With DFT (LDA), we obtain for In₅N₂PAs₂ in R3m, no. 160 (+2.4% equibiaxial strain in (0001)) a density of states within about 0.2 eV of the Fermi energy of 0.091 states/eV per atom.